Simulation summary

rVV10 predicts that ScSiSe3 in R-3, #148 has a ΔEf of -1.02 eV atom⁻¹.